Within r2SCAN, trigonal Ba₃InHf₂O₉ (space group No. 164) is found to have a modulus of rigidity of 78.8 GPa, an E of 200 GPa, a Poisson ratio (ν) of 0.27, a density of 7.66 g/cm³, a bulk modulus −V(∂P/∂V) of 145 GPa and an A^U of 0.09.

Within r2SCAN, monoclinic CaUMo₄O₁₆ (space group No. 13) is found to have a m*h,a of 0.93 mₑ, a mh* (⊥ ab plane) of 7.0 mₑ and a hole effective mass along b of 21 mₑ.